Simulation summary

Crystal, System, Theory, Remark, Mean ICOHP for H-Ta pairs where the added H binds to 2 Ta [eV], Average covalent bond order ICOBI between H and Ta for newly added H bonded to 2 Ta
"bare TaN(100) in the cubic structure following hydrogen adsorption, 15.6 × 10¹⁴ cm⁻² H added", cell area 0.77 nm², r2SCAN+rVV10, "a rebuilt layer, which a real surface needn't reach; from a provisional projection; r2SCAN+rVV10's magnetism here may be an artefact; the slab may be too thin; the starting surface has a lower form", -2.45, 0.40